HSE06 on r2SCAN geometries predicts that an O atom (bonded to 1 In, 1 Ga and 2 Zn; 3.15 Å from the defect) at an O vacancy holding one H (charge -1; as H on metal; the missing O was bonded to 1 In, 1 Ga and 2 Zn; nearest metals Zn at 1.6 Å, Zn at 1.9 Å, Ga at 2.2 Å, In at 2.6 Å and Ga at 3.0 Å) in InGaZnO₄ (amorphous, quench rate = 3 K/ps) (remark: such values missed their lab check; a learned potential made the glass; metals trap two of the electrons, and in HSE06 such forms are almost never as stable as charge +1) has a ¹⁷O C_Q of -1.74 MHz.